DFT results

BEEF-vdW gives Cd3ZnS3Te (space group P3m1) a formation energy from the elements of -0.6 eV atom⁻¹.
DFT-r2SCAN gives HgSnCs$_2$Br$_6$ (space group No. 148) a formation energy from the elements of -1.4 eV atom⁻¹.
r2SCAN-L predicts that TiSc$_7$ (space group No. 187) (remark: doubtful: it includes the strain energy of another functional's geometry) has a formation energy from the elements of 0.0 eV atom⁻¹.
SevenNet-l3i5 (machine-learned potential) gives WVCN (space group No. 166) a formation energy from the elements of -0.3 eV atom⁻¹.
MACE-MPA-0 (machine-learned potential) predicts that PdIrMg$_4$Ge$_2$ (space group No. 187) has a formation energy from the elements of -0.4 eV atom⁻¹.
r2SCAN+SOC gives CdPb$_3$SeTe$_3$ (space group No. 38) a formation energy from the elements of -0.4 eV atom⁻¹.
DFT (LDA) gives In$_2$IrSr (space group No. 63) a formation energy from the elements of -0.5 eV atom⁻¹.
DFT-PBEsol gives Al3InN2PAs (space group Cm) a formation energy from the elements of -0.3 eV atom⁻¹.
r2SCAN+SOC predicts that TaNbAg (space group P4/nmm) has a formation energy from the elements of 0.1 eV atom⁻¹.
HSE06+D3(BJ) gives TaHf$_2$S$_2$Se$_4$ (space group No. 156) (remark: doubtful: it includes the strain energy of another functional's geometry) a formation energy from the elements of -1.4 eV atom⁻¹.
SOGGA gives Be2Zn5S4Se3 (space group R3m) (remark: doubtful: it includes the strain energy of another functional's geometry) a formation energy from the elements of -0.7 eV atom⁻¹.
r2SCAN+D4 gives B$_2$Al$_5$As$_4$Sb$_3$ (space group No. 160) (remark: doubtful: it includes the strain energy of another functional's geometry) a formation energy from the elements of -0.1 eV atom⁻¹.